First-principles data

Calculations on hexagonal CsBaCO$_{3}$F (space group P$\bar{6}$m2, No. 187) with r2SCAN+D4 yield an electron effective mass of 0.54 m_e. With DFT-HSE06, we obtain for tetragonal YNi$_{2}$Ga$_{4}$ (space group I4/mmm, No. 139) an atomic volume of 15 A^3/atom. With DFT-r2SCAN, we obtain for MgAl2Te4 (space group P4/nbm) an electron effective mass of 0.14 m_e. With GAM, we obtain for tetragonal magnesium indium selenide (space group I$\bar{4}$2m, No. 121) (remark: doubtful) an average high-frequency dielectric constant of 6.486 and an orientationally averaged refractive index in the long-wavelength limit of 2.547. With DFT-PBEsol, we obtain for Ba6Sr2MgCa3 (space group Imm2) (-0.75% uniaxial strain along [100]) a calculated band-gap energy of 0.0 eV. Calculations on trigonal LiTlMoF$_{6}$ (space group P312, No. 149) with PBEsol+SOC yield a calculated band-gap energy of 0.0 eV. With WC, we obtain for cubic barium aluminum tantalate (space group Fm$\bar{3}$m, No. 225) a calculated E$_{g}$^dir of 3.643 eV. Calculations on VF5 (space group P4/n) with G0W0+BSE yield a binding energy of the first direct exciton of 4.283 eV, a lowest optically allowed excitonic transition energy of 3.953 eV and a n(589 nm) with excitonic effects of 1.530. Calculations on triclinic Fr$_{2}$AgAu$_{5}$S$_{4}$ (space group P$\bar{1}$, No. 2) with DD-PBE0 yield a calculated band-gap energy of 2.7 eV. Calculations on monoclinic FrK$_{2}$I$_{2}$Cl (space group Cm, No. 8) with DFT-PBEsol yield a calculated band-gap energy of 3.6 eV. Calculations on 1T-vanadium disulfide (space group P$\bar{3}$m1, No. 164) (+1.12% shear, axes [11$\bar{2}$0] and [0001]) with HSE06+D3(BJ) yield a lowest ω$_{opt}$(Γ) (< 0 if imaginary) of 205.8 cm-1. Calculations on monoclinic Pd$_{2}$P$_{4}$S$_{11}$O (space group P2, No. 3) with r2SCANh yield a calculated band-gap energy of 2.0 eV.